DFT results

Formula, System, Theory, Result
the gas-phase reaction Ga(iPr-amd) + H2O → Ga(OH) + HiPr-amd, "iPr-amd: N,N'-diisopropylacetamidinato", PBE0-D3(BJ), size of the imaginary frequency along the reaction coordinate at the transition state 67 cm^-1; O-H distance of the breaking bond at the TS 1.044 Å; Ga-N distance of the breaking bond at the TS 2.880 Å; N···H separation in the TS structure for the nascent bond 1.548 Å; Ga···O separation in the TS structure for the nascent bond 2.219 Å
gas-phase reaction Si(NMe2)3(StBu) → Si(NMe2)3(SH) + Me2C=CH2, -, PBE0-D3(BJ), size of the imaginary frequency along the reaction coordinate at the transition state 990 cm^-1; C-H distance of the breaking bond at the TS 1.199 Å; S-C distance of the breaking bond at the TS 2.920 Å; S···H separation in the TS structure for the nascent bond 1.987 Å
gas-phase reaction InH2I → InH + HI, -, PBE0-D3(BJ), size of the imaginary frequency along the reaction coordinate at the transition state 632 cm^-1; In-H distance of the breaking bond at the TS 1.806 Å; In-I distance of the breaking bond at the TS 3.150 Å; I···H separation in the TS structure for the nascent bond 2.024 Å
gas-phase reaction ZrCp(NMe2)3 + H2O → Zr(NMe2)3(OH) + CpH, -, PBE0-D3(BJ), size of the imaginary frequency along the reaction coordinate at the transition state 824 cm^-1; O-H distance of the breaking bond at the TS 1.375 Å; Zr-C distance of the breaking bond at the TS 3.677 Å; C···H separation in the TS structure for the nascent bond 1.281 Å; Zr···O separation in the TS structure for the nascent bond 2.135 Å
gas-phase reaction MoO2(iPr-amd)2 + H2 → MoO2H(iPr-amd) + HiPr-amd, "iPr-amd: N,N'-diisopropylacetamidinato", PBE0-D3(BJ), size of the imaginary frequency along the reaction coordinate at the transition state 899 cm^-1; breaking H-H bond length in the transition state 0.913 Å; Mo-N distance of the breaking bond at the TS 2.930 Å; N···H separation in the TS structure for the nascent bond 1.409 Å; Mo···H separation in the TS structure for the nascent bond 1.980 Å
the gas-phase reaction BBr3 + H2S → BBr2(SH) + HBr, -, PBE0-D3(BJ), size of the imaginary frequency along the reaction coordinate at the transition state 708 cm^-1; S-H distance of the breaking bond at the TS 1.684 Å; B-Br distance of the breaking bond at the TS 2.386 Å; Br···H separation in the TS structure for the nascent bond 1.652 Å; B···S separation in the TS structure for the nascent bond 1.924 Å
gas-phase reaction Ga(OEt) → Ga(OH) + C2H4, -, PBE0-D3(BJ), size of the imaginary frequency along the reaction coordinate at the transition state 1947 cm^-1; C-H distance of the breaking bond at the TS 1.435 Å; O-C distance of the breaking bond at the TS 1.824 Å; O···H separation in the TS structure for the nascent bond 1.229 Å
the gas-phase reaction SiH2(NEt2)2 → SiH(NEt2) + HNEt2, -, PBE0-D3(BJ), size of the imaginary frequency along the reaction coordinate at the transition state 1522 cm^-1; Si-H distance of the breaking bond at the TS 1.610 Å; Si-N distance of the breaking bond at the TS 1.902 Å; N···H separation in the TS structure for the nascent bond 1.394 Å
gas-phase reaction SeH(OEt) → Se + EtOH, -, PBE0-D3(BJ), size of the imaginary frequency along the reaction coordinate at the transition state 1510 cm^-1; Se-H distance of the breaking bond at the TS 1.591 Å; Se-O distance of the breaking bond at the TS 1.977 Å; O···H separation in the TS structure for the nascent bond 1.304 Å
gas-phase reaction Zr(OMe)4 + NH3 → Zr(NH2)(OMe)3 + MeOH, -, PBE0-D3(BJ), size of the imaginary frequency along the reaction coordinate at the transition state 644 cm^-1; N-H distance of the breaking bond at the TS 1.387 Å; Zr-O distance of the breaking bond at the TS 2.258 Å; O···H separation in the TS structure for the nascent bond 1.124 Å; Zr···N separation in the TS structure for the nascent bond 2.256 Å
the gas-phase reaction SiH3(CF3) → SiH2 + CHF3, -, PBE0-D3(BJ), size of the imaginary frequency along the reaction coordinate at the transition state 1030 cm^-1; Si-H distance of the breaking bond at the TS 1.529 Å; Si-C distance of the breaking bond at the TS 2.402 Å; C···H separation in the TS structure for the nascent bond 1.486 Å
gas-phase reaction BiH2(NEtMe) → BiH3 + MeN=CHMe, -, PBE0-D3(BJ), size of the imaginary frequency along the reaction coordinate at the transition state 1288 cm^-1; C-H distance of the breaking bond at the TS 1.397 Å; Bi-N distance of the breaking bond at the TS 2.485 Å; Bi···H separation in the TS structure for the nascent bond 2.015 Å
the gas-phase reaction SeH(vinyl) → Se + C2H4, -, PBE0-D3(BJ), size of the imaginary frequency along the reaction coordinate at the transition state 833 cm^-1; Se-H distance of the breaking bond at the TS 1.932 Å; Se-C distance of the breaking bond at the TS 1.956 Å; C···H separation in the TS structure for the nascent bond 1.161 Å
the gas-phase reaction MoF5 + SiH4 → MoHF4 + SiH3F, -, PBE0-D3(BJ), size of the imaginary frequency along the reaction coordinate at the transition state 289 cm^-1; Si-H distance of the breaking bond at the TS 1.723 Å; Mo-F distance of the breaking bond at the TS 2.040 Å; Mo···H separation in the TS structure for the nascent bond 1.828 Å; F···Si separation in the TS structure for the nascent bond 1.887 Å
gas-phase reaction SiMe3(OEt) + NH3 → SiMe3(NH2) + EtOH, -, PBE0-D3(BJ), size of the imaginary frequency along the reaction coordinate at the transition state 656 cm^-1; N-H distance of the breaking bond at the TS 1.163 Å; Si-O distance of the breaking bond at the TS 2.153 Å; O···H separation in the TS structure for the nascent bond 1.316 Å; Si···N separation in the TS structure for the nascent bond 1.892 Å
gas-phase reaction Al(CH3)3 → Al(CH2)(CH3) + CH4, -, PBE0-D3(BJ), size of the transition state's single imaginary frequency 1344 cm^-1; length of the breaking C-H bond in the transition state 1.65 Å; length of the breaking Al-C bond in the transition state 2.191 Å; TS C···H distance (bond formation) 1.356 Å
gas-phase reaction Te(iPr)2 + NH3 → Te(iPr)(NH2) + C3H8, -, PBE0-D3(BJ), size of the imaginary frequency along the reaction coordinate at the transition state 1387 cm^-1; N-H distance of the breaking bond at the TS 1.184 Å; Te-C distance of the breaking bond at the TS 2.744 Å; C···H separation in the TS structure for the nascent bond 1.565 Å; Te···N separation in the TS structure for the nascent bond 2.164 Å
gas-phase reaction V(NtBu)(NMe2)3 → V(NtBu)H(NMe2)2 + MeN=CH2, -, PBE0-D3(BJ), size of the imaginary frequency along the reaction coordinate at the transition state 210 cm^-1; C-H distance of the breaking bond at the TS 1.803 Å; V-N distance of the breaking bond at the TS 2.536 Å; V···H separation in the TS structure for the nascent bond 1.694 Å
gas-phase reaction MoO2Cl2 + SiH4 → MoO2HCl + SiH3Cl, -, PBE0-D3(BJ), size of the imaginary frequency along the reaction coordinate at the transition state 292 cm^-1; Si-H distance of the breaking bond at the TS 1.686 Å; Mo-Cl distance of the breaking bond at the TS 2.492 Å; Mo···H separation in the TS structure for the nascent bond 1.813 Å; Cl···Si separation in the TS structure for the nascent bond 2.379 Å
the gas-phase reaction Al(N(CH3)2)F2 → AlHF2 + CH3NCH2, -, PBE0-D3(BJ), size of the transition state's single imaginary frequency 585 cm^-1; length of the breaking C-H bond in the transition state 1.748 Å; length of the breaking Al-N bond in the transition state 1.922 Å; TS Al···H distance (bond formation) 1.701 Å
gas-phase reaction BEt3 + H2O → BEt2(OH) + C2H6, -, PBE0-D3(BJ), size of the imaginary frequency along the reaction coordinate at the transition state 1308 cm^-1; O-H distance of the breaking bond at the TS 1.223 Å; B-C distance of the breaking bond at the TS 1.800 Å; C···H separation in the TS structure for the nascent bond 1.395 Å; B···O separation in the TS structure for the nascent bond 1.616 Å
the gas-phase reaction AlMeCl2 + HF → AlMeFCl + HCl, -, PBE0-D3(BJ), size of the imaginary frequency along the reaction coordinate at the transition state 526 cm^-1; F-H distance of the breaking bond at the TS 1.259 Å; Al-Cl distance of the breaking bond at the TS 2.367 Å; Cl···H separation in the TS structure for the nascent bond 1.478 Å; Al···F separation in the TS structure for the nascent bond 1.789 Å
the gas-phase reaction SiMe3(NEt2) + H2O → SiMe2(NEt2)(OH) + CH4, -, PBE0-D3(BJ), size of the imaginary frequency along the reaction coordinate at the transition state 1215 cm^-1; O-H distance of the breaking bond at the TS 1.215 Å; Si-C distance of the breaking bond at the TS 2.259 Å; C···H separation in the TS structure for the nascent bond 1.364 Å; Si···O separation in the TS structure for the nascent bond 1.973 Å
gas-phase reaction MoCp(allyl)(CO)2 + H2 → Mo(allyl)H(CO)2 + CpH, -, PBE0-D3(BJ), size of the imaginary frequency along the reaction coordinate at the transition state 849 cm^-1; breaking H-H bond length in the transition state 1.276 Å; Mo-C distance of the breaking bond at the TS 2.785 Å; C···H separation in the TS structure for the nascent bond 1.318 Å; Mo···H separation in the TS structure for the nascent bond 1.782 Å